DFT results

revTPSS run on BaOs₂As₂ [I4/mmm, no. 139] finished: magnetic moment per atom = 0.00 μ_B/atom
r2SCAN+rVV10 run on HgIn2Te4 [P212121] finished: calculated Kane parameter E_p for the transition across the lowest direct bandgap = 2.72 eV, calculated optical absorption edge minus bandgap = 0.20 eV
r²SCAN run on Au3Ga [Cmce] finished: heat of formation = -0.06 eV/atom
DD-RSH-CAM with spin-orbit coupling run on MgMoTeO₆ [P2₁2₁2, no. 18] finished: calculated DD-RSH-CAM minimum direct gap minus fundamental gap = 0.12 eV
r2SCAN+rVV10 run on Ga₂GeTe (010) [Pmc2₁, no. 26] finished: IP = 4.70 eV
r²SCAN run on La₂HfTiO₇ [Ima2, no. 46] finished: volume = 13.6 Å^3/atom
r2SCAN+U run on Gd2CuTiO6 [Pmc21] finished: lowest zone-centre optical mode frequency = 57 cm^-1
r²SCAN run on B-type Dy₂Si₂O₇ finished: bulk modulus B = 141 GPa
HSE run on RaHfSe₃ [Pnma, no. 62] finished: calculated VBM–CBM gap = 0.66 eV
r²SCAN run on Ge₂Te₃ [R3̄m, no. 166] finished: ρ = 6.13 g/cm³, signed distance to the hull of all other phases (positive above) = 68 meV per atom, cohesion energy = 2.90 eV/atom, density of states at the Fermi energy = 0.56 per eV per atom
HSE06 without spin-orbit coupling, at 300 K run on Rh2O3 [Pbcn], carriers: holes finished: HSE06 hole DOS effective mass without spin-orbit coupling = 5.26 mₑ
r²SCAN run on MgBe2P2 [P-3m1], temperature: 300 finished: largest principal value of the r2SCAN BTE lattice thermal conductivity tensor at 300 K = 14.87 W m-1 K-1, average lattice thermal conductivity κ_L at 300 K without isotope scattering (Boltzmann transport equation, r2SCAN) = 14.02 W m-1 K-1, 4ph scattering rate Γ_4ph normalised by the total rate for heat-carrying modes at 300 K (BTE with r2SCAN force constants) = 11.0 %, Λ_50 at 300 K (phonon BTE, r2SCAN) = 18.2 nm, κ_L along a at 300 K (BTE, r2SCAN) = 14.87 W m-1 K-1, κ_lat,b (300 K, BTE, r2SCAN) = 14.87 W m-1 K-1